covellite CuS (space group P63/mmc)
functional: r²SCAN+rVV10
remark: the same as without the splitting, since it is a metal in r²SCAN+rVV10
highest phonon frequency as q → 0 including the nonanalytic term: 454 cm-1

rock-salt AgBr (space group Fm-3m)
functional: r²SCAN+D3
highest phonon frequency as q → 0 including the nonanalytic term: 132 cm-1
ωLO(q → 0): 132 cm-1
lab value: zone-centre LO phonon = 138 cm⁻¹ (NaCl type)

honeycomb Na2IrO3
functional: vdW-DF-cx
remark: the same as without the splitting, since it is a metal in vdW-DF-cx
highest phonon frequency as q → 0 including the nonanalytic term: 538 cm-1

B2 CsBr
functional: HSEsol
highest phonon frequency as q → 0 including the nonanalytic term: 111 cm-1
ωLO(q → 0): 111 cm-1
lab value: zone-centre LO phonon = 113 cm⁻¹ (CsCl type)

rutile-type MnF2
functional: r²SCAN+U, with HSE06's ε∞
highest phonon frequency as q → 0 including the nonanalytic term: 495 cm-1

2H-SnS2 (space group P-3m1)
functional: r²SCAN+D4
highest phonon frequency as q → 0 including the nonanalytic term: 359 cm-1

chalcopyrite CuFeS2
functional: GGA-PBEsol
remark: the same as without the splitting, since it is a metal in PBEsol
highest phonon frequency as q → 0 including the nonanalytic term: 389 cm-1

PtSe2 (space group P-3m1)
functional: RPBE
remark: it relaxed far from the starting structure
highest phonon frequency as q → 0 including the nonanalytic term: 219 cm-1